First-principles data

| compound | system | functional | remark | result |
|---|---|---|---|---|
| bare α-quartz SiO2(0001), closed by siloxane bridges | reaction Hf(NEtMe)4 → Hf(NEtMe)3* + NEtMe* (dissociative adsorption), slab model with a 1.44 nm² lateral cell | ωB97M-V//r2SCAN+rVV10 | not checked against measurements | adsorption energy prior to reaction, negative for binding -0.88 eV; reaction energy relative to the separated reactants, product at the best site found 2.02 eV |
| otherwise H-saturated Ge(110) | reaction Ge2H6(g) → Ge2H5* + H* (dissociative adsorption) at two bonded surface atoms (bare Ge and bare Ge), slab model with a 1.36 nm² lateral cell | HSE06-D3(BJ)//r2SCAN+rVV10 | not checked against measurements | adsorption energy prior to reaction, negative for binding -0.62 eV; energy change on going from the separated reactants to the product -2.02 eV |
| Si(110)-Cl surface | reaction SiCl2(g) + Cl* → SiCl3* (insertion in a surface bond) at a surface Si atom, slab model with a 1.25 nm² lateral cell | r2SCAN+rVV10 | not checked against measurements; includes the strain of a crowded layer | adsorption energy prior to reaction, negative for binding -0.34 eV; energy change on going from the separated reactants to the product -0.96 eV |
| β-Si₃N₄(0001) surface with 6.0 NH₂/nm² and 6.0 NH/nm² | reaction N-H* + Ta(NtBu)(NEt2)3 → N-Ta(NtBu)(NEt2)2* + HNEt2 (first ligand exchange), slab model with a 1.50 nm² lateral cell | HSE06-D3(BJ)//r2SCAN+rVV10 | not checked against measurements | adsorption energy prior to reaction, negative for binding -1.06 eV; energy change on going from the separated reactants to the separated products -0.83 eV; energy of reaction from isolated reactants to isolated products, at the best site identified -0.93 eV; reaction energy from separated reactants to adsorbed products, before desorption -0.24 eV |